DFT results

| Formula | System | Theory | Remark | Result |
|---|---|---|---|---|
| the aqueous cleavage of the Si-N bond of SiF3-NHSiH3 (a cluster model of silicon nitride) by acid hydrolysis with H3O⁺ | 4 further explicit waters, etchant at 1 mol/L, associative path | ωB97M-V/C-PCM//B3LYP-D4 | this method missed its lab check; probably too high, as the hydronium must stay beside the bond | Gibbs energy of the reactant complex relative to the separated reactants (25 °C) 36.2 kJ/mol; Gibbs energy of the first transition state relative to the separated reactants (Si-O forms, 25 °C) 58.7 kJ/mol; Gibbs energy of the first intermediate relative to the separated reactants (adduct, 25 °C) 52.5 kJ/mol; Gibbs energy of the second transition state relative to the separated reactants (2 H transfers, 25 °C) 47.5 kJ/mol; Gibbs energy of the second intermediate relative to the separated reactants (adduct, 25 °C) 5.9 kJ/mol; Gibbs energy of the product complex relative to the separated reactants (25 °C) -36.0 kJ/mol |
| (101) surface of α-cristobalite SiO2 with 4.9 Q³ silanols/nm² | band of the O-H stretch of weakly hydrogen-bonded OH bonded to Si (the lower in wavenumber of 2 such; one mode per cell) at the reacting site after the step O-SiMe3* + [AlMe2(OiPr)]2 → O-Al2Me3(OiPr)2* + SiMe4 (earlier: SiMe3(NMe2) binds at O-H and loses NMe2 as HNMe2), 1.6 nm² supercell | rev-vdW-DF2 | such values missed their lab check in r2SCAN+rVV10; the product may have lower forms | harmonic wavenumber 3591 cm-1 |
| amorphous Ga2O3 | O atom (bonded to 3 Ga; 3.33 Å from the defect) (the lower in coupling of 2 such) at an O vacancy holding one H (charge +1; as H on metal; the missing O was bonded to 3 Ga; nearest metals Ga at 1.8 Å, Ga at 2.1 Å, Ga at 2.4 Å, Ga at 3.2 Å and Ga at 3.5 Å) | HSE06 on r²SCAN geometries | such values missed their lab check; a learned potential made the glass | quadrupole coupling C_Q of ¹⁷O 4.68 MHz |
| monoclinic P21/c Hf0.5Zr0.5O2 co-doped with Al (6.25%) and P (6.25%) on the cation sublattice | 0 GPa, Hf14Zr14Al2P2O64 quasirandom supercell, single configuration | GGA-PBEsol | not checked against measurements; a more distorted form of the stress-free monoclinic phase is lower | shortest edge of the pseudocubic cell 5.125 Å; middle edge of the pseudocubic cell 5.151 Å; longest edge of the pseudocubic cell 5.317 Å |
| GaN capped with SiO2 on its polar surfaces | O atom (bonded to 1 Si at 1.59 Å and 1 Ga at 1.79 Å with an angle of 129°; 3.7 Å from the defect's centre; 0.9 Å into the amorphous SiO2 from the interface at the Ga face (0001) of GaN) at an N vacancy with added F (charge 0; 0.2 Å into the GaN from the interface at the Ga face (0001) of GaN) in a stack | PBEsol ΔSCF on HSE06 geometries | atoms' shifts narrowly missed their lab check; one small model of the interface | core-level O 1s binding-energy shift (relative to the mean line inside the amorphous SiO2 without the defect) -1.47 eV; initial-state part of the O 1s shift (relative to the mean line inside the amorphous SiO2 without the defect) -0.56 eV; final-state (screening) part of the O 1s shift (relative to the mean line inside the amorphous SiO2 without the defect) -0.91 eV |
| substitutional Mg on the Ga site near the interface of Al2O3 on GaN(0001) | depth 3.5 Å in the GaN, Ga-polar (0001) face against Al2O3, interface 1 | HISS | one site in one model; shallow levels aren't counted | stable charge with the Fermi level at the VBM of GaN 1 e; stable charge with the Fermi level at the CBM of GaN -1 e |
| O interstitial in amorphous InGaZnO4 | at a site where it rests at charge 0 as a peroxide ion, with O bonded to Ga at 1.86 Å, Ga at 2.25 Å, and O bonded to Zn at 1.92 Å, Fermi level at the conduction band minimum, against ½O2 | r²SCAN | a learned potential made the glass; not checked against measurements, and a related check on crystals missed; one site in one model | formation energy (charge -2) -1.38 eV |
| amorphous In-Zn oxide (In:Zn = 1:1) | In atom (bonded to 5 O at 2.03 to 2.36 Å), defect-free, quenched sample 5 | r²SCAN with semicore states | such values missed their lab check, which had only other elements; a learned potential made the glass | quadrupole coupling C_Q of ¹¹⁵In -351 MHz |